LaCoO3 (space group R-3c)
functional: r2SCAN meta-GGA
net magnetic moment μ: 0.39 μ_B/atom
experiment: LaCoO3 (phase not stated): saturation moment per atom 0.14 μB (epitaxial film under tensile strain)

3R-WS2 (space group R3m), -1.5% biaxial strain in the (0001) plane
functional: PBE+D3(BJ)
E(ε) − E(0): 7.807 meV atom⁻¹
avg. in-plane stress (+ = tension): -4.795 GPa

RbFeNb2O7 (space group Pmc2_1, #26)
functional: PBE+U
net magnetic moment μ: 0.00 μ_B/atom

TaNbN2 (space group P-6m2)
functional: PET-MAD-S 1.6 (machine-learned potential)
lowest optical-branch frequency at the BZ center (negative for an imaginary mode): 172.3 1/cm